Within r²SCAN, InY₂La₂ (space group R-3m) is found to have a DOS at the Fermi level of 0.90 per eV per atom.

Within r²SCAN, Cu₂ScSr (space group P4/mmm) is found to have a formation energy from the elements of -0.06 eV atom⁻¹.